Simulation summary

Q: What does DFT-HSE06 give for SnEu2SeTe2 (Imm2, No. 44)?
A: The largest atomic spin magnetic moment is 6.722 μ_B.